First-principles data

Q: What does r²SCAN+rVV10 give for the Im-3m Nb (110)/Pmc21 AlInN2 (100) [wurtzite (11-20)] interface, coincidence cell 2?
A: The minimum atom–atom distance between film and substrate is 1.93 Å and the interface dipole Δ is 1.22 eV.

Task: estimate the r²SCAN+rVV10 result for Fm-3m ZrN(100) on Pm-3m CsPbF3(100).
Answer: minimum atom–atom distance between film and substrate 2.25 Å and interface dipole Δ 0.548 eV

Task: estimate the r²SCAN+rVV10 result for the Pm-3m PrMg (111)/P-3m1 SrMg2Bi2 (0001) interface.
Answer: minimum atom–atom distance between film and substrate 2.94 Å and interface dipole Δ -0.693 eV

Q: What does r²SCAN+rVV10 give for the Fm-3m Al (111)/P63/mmc MnTe (10-12) interface?
A: The minimum atom–atom distance between film and substrate is 2.83 Å and the interface dipole Δ is -0.158 eV.